DFT results

We ran r2SCAN+rVV10 on Cd3Al2Sn3As8 in P-42m and found that its bulk modulus is 62 GPa.
We ran hybrid DFT (HSE06) on Y2O2(CO3) in C2/c and found that its calculated least direct gap is 6.17 eV.